a mean-field microkinetic model on optB88-vdW//rev-vdW-DF2 (worse than guessing on published processes) run on thermal ALD of Ru on Ru(0001) from Ru(Me-amd)2(CO)2, then HCOOH, doses: 10 Pa for 2 s then 100 Pa for 10 s, with 5 s purges, Me-amd: N,N'-dimethylacetamidinate (remark: this model missed its lab check; the model has no sink for the precursor's carbon, so any that stays limits growth; self-limited growth, with solid C favoured) finished: net growth per cycle (GPC) of Ru at 300 °C = 1.8 atoms/nm²
a mean-field microkinetic model on r2SCAN+rVV10//rev-vdW-DF2 (worse than guessing on published processes) run on thermal ALD of RuSi on Ru/Si-terminated CsCl-type RuSi(110) from RuCp2, then SiCl4, then H2, doses: 10 Pa for 2 s then 100 Pa for 10 s then 100 Pa for 10 s, with 5 s purges (remark: this model missed its lab check; growth from the precursor alone may be false; the model has no sink for the precursor's carbon, so any that stays limits growth; self-limited growth) finished: net growth per cycle (GPC) of Ru at 400 °C = 1.5 atoms/nm², net growth per cycle (GPC) of Si at 400 °C = 2.0 atoms/nm²